First-principles data

monoclinic Y8OsSi7O28 (Cm) | r2SCAN0 | density: 4.48 g/cm³
orthorhombic CaTiO3 (Pnma) | r2SCAN+rVV10 | density: 4.08 g/cm³ | energy above competing phases: -41 meV/atom | cohesive energy: 6.65 eV/atom; vs expt.: density = 4.1 g/cm³ (orthorhombic)
tetragonal Zr4PdCd (P4/mmm) | DFT (r2SCAN) | density: 7.59 g/cm³ | energy above competing phases: 1 meV/atom | cohesive energy: 4.96 eV/atom | states at Fermi level: 0.72 per eV per atom
Hf5Sn2 (C2/m) | DFT (r2SCAN) | density: 12.29 g/cm³ | energy above competing phases: 49 meV/atom | cohesive energy: 5.76 eV/atom | states at Fermi level: 0.64 per eV per atom
Li11Sr (I41/amd) | DFT (r2SCAN) | density: 0.93 g/cm³ | energy above competing phases: 9 meV/atom | cohesive energy: 1.59 eV/atom | states at Fermi level: 0.52 per eV per atom
tetragonal MoCrB2 (I41md) | DFT (r2SCAN) | density: 7.48 g/cm³ | energy above competing phases: 29 meV/atom | cohesive energy: 5.82 eV/atom | states at Fermi level: 0.48 per eV per atom
triclinic Bi24NbSb7S48 (P1) | r2SCAN+rVV10 | density: 6.05 g/cm³ | cohesive energy: 3.34 eV/atom
tetragonal SrCu2O2 (I41/amd) | DFT (PBEsol) | density: 5.73 g/cm³ | energy above competing phases: 29 meV/atom; vs expt.: density = 5.54 g/cm³ (single crystal, X-ray density, X-ray diffraction)
ZnAl2S4 (I-4) | r2SCAN+rVV10 | density: 2.86 g/cm³ | energy above competing phases: 21 meV/atom | cohesive energy: 4.27 eV/atom; vs expt.: ZnAl2S4 (β', P63mc): density = 2.63 g/cm³ (298 K)
triclinic C4H4I2 (P-1) | r2SCAN+rVV10 | density: 3.13 g/cm³ | energy above competing phases: 298 meV/atom | cohesive energy: 4.14 eV/atom
YHf4N5 (I4/m) | DFT (r2SCAN) | density: 12.01 g/cm³ | energy above competing phases: 55 meV/atom | cohesive energy: 7.24 eV/atom | states at Fermi level: 0.28 per eV per atom
hexagonal Ti2IrGa3 (P63/mmc) | DFT (r2SCAN) | density: 9.04 g/cm³ | energy above competing phases: 77 meV/atom | cohesive energy: 4.77 eV/atom | states at Fermi level: 0.43 per eV per atom
orthorhombic Sr3WN4 (Pmn21) | DFT (r2SCAN) | density: 5.38 g/cm³ | energy above competing phases: 49 meV/atom | cohesive energy: 5.20 eV/atom
monoclinic Fe5Al4Si (C2/m) | DFT (r2SCAN) | density: 5.80 g/cm³ | energy above competing phases: 65 meV/atom | cohesive energy: 4.43 eV/atom | states at Fermi level: 0.67 per eV per atom
monoclinic Fe7Ti3O15 (Cc) | DFT (r2SCAN) | density: 5.04 g/cm³ | energy above competing phases: 30 meV/atom | cohesive energy: 5.77 eV/atom
orthorhombic Np2IrZnGe2 (Pmc21) | DFT (r2SCAN) | density: 11.89 g/cm³ | energy above competing phases: 17 meV/atom | cohesive energy: 4.82 eV/atom | states at Fermi level: 0.48 per eV per atom